Sn₂Se₃ (P-3m1), freestanding sheet, number of layers: 1
functional: rVV10
cleavage energy: 0.5 J/m2

ordered Sn₀.₅Ge₀.₂₅Si₀.₂₅ (P-3m1), (10-10)-oriented surface, H-passivated thin film, t = 14.6 Å
functional: r²SCAN
distance between the film's outermost nuclei other than H: 12.76 Å
shortest distance between two atoms other than H: 2.429 Å

Hf₂PtSe₃Te₃, Br_Se (site 2 of 3) in a sheet, 1 out of 9
functional: GGA-PBEsol
calculated widest gap near the Fermi level: 0.266 eV
calculated gap between filled and empty levels: 0.000 eV

Ca₂Pd₂Bi (P4/mbm), (100)-oriented surface, 3.9 Å thick layer
functional: r²SCAN
density of states within about 0.2 eV of the Fermi level: 0.473 states/eV per atom